Computed values

When TiFe2Zn (P4/mmm) is calculated with r2SCAN, the ε1 at 633 nm is 0.16 and the absorptive part ε2 of the complex permittivity for 633 nm light is 25.

When Hf4CoZn3 (P4/mmm) is calculated with r2SCAN, the ε1 at 633 nm is 4.8 and the absorptive part ε2 of the complex permittivity for 633 nm light is 26.

We ran r2SCAN on AsLa5Sn3 (P63/mcm, #193) and found that its ε1 at 633 nm is 9.3 and its absorptive part ε2 of the complex permittivity for 633 nm light is 15.

We ran r2SCAN on Co2IrPt (R-3m, #166) and found that its ε1 at 633 nm is -12 and its absorptive part ε2 of the complex permittivity for 633 nm light is 27.